1. Lu$_2$AgZn in Fm-3m: r2SCAN net spin moment 0.00 μB/atom
2. LiBiMg$_7$Sn$_3$O$_{16}$ in P2: r2SCAN net spin moment 0.00 μB/atom
3. Ba5Bi2Te2 in R3: HSE06 calculated energy gap including spin-orbit interaction 1.09 eV
4. BaSrMgMoO$_6$(100) surface in F-43m: r2SCAN surface energy per unit area 1.18 J/m²
5. LiSbO3 in R3c: the study of doping limits (r²SCAN, against HSE06's band edges) p-type doping limit relative to the valence band maximum 1.64 eV, n-type doping limit below the conduction band minimum -0.72 eV
6. Al$_3$O$_4$(OH) in C2: HSE06 calculated band-gap energy 7.78 eV
7. Ni$_{23}$CuSn$_4$Ge$_2$TeSe$_3$ in P4mm: r2SCAN density ρ 8.94 g/cm^3, signed distance to the hull of all other phases (positive above) 33 meV/atom, atomisation energy per atom 4.34 eV per atom, density of states at the Fermi energy 0.41 per eV per atom
8. CsNaCdTe$_2$ in Cccm: r²SCAN+rVV10 ΔE$_f$ -1.01 eV per atom
9. marcasite-type RuN$_2$(101) surface: RPBE E$_{ads}$(H) from RPBE -0.03 eV
10. Cu$_2$Ni$_2$Mo$_3$O$_{12}$ in Pnma: r2SCAN maximum atomic magnetic moment μ$_{max}$ 1.60 μB, saturation magnetization 0.00 T, energy change from FM to the most stable non-FM ordering -9 meV per magnetic atom
11. full-Heusler Fe$_2$TaGa(210) surface, no spin: r²SCAN+rVV10 surface energy per unit area 3.67 J/m²
12. HgZn$_2$S$_3$ in Cmc2$_1$: HSE06+D3 ΔE$_f$ -0.72 eV per atom